{"formula": "orthorhombic Ba3CaTe2Se2", "sg": "Cmmm", "xc": "PBEsol+D3(BJ)", "remark": "doubtful: it includes the strain energy of another functional's geometry", "E_f [eV/atom]": -1.80}
{"formula": "trigonal HfTi3Al2", "sg": "P-3m1", "xc": "SOGGA", "c33 [GPa]": 223.8, "c44 [GPa]": 74.02, "ν_H": 0.250}
{"formula": "hexagonal SrHOBr", "sg": "P6_3mc", "case": "(11-20)-oriented surface, 10.4 Å thick", "xc": "HISS", "electron affinity (EA) [eV]": 1.40}
{"formula": "SrRh2SiAs", "sg": "I4mm", "case": "neutral Si vacancy, 25-atom cell, from the pure elements", "xc": "DFT (r2SCAN)", "ΔE_f [eV]": 2.20}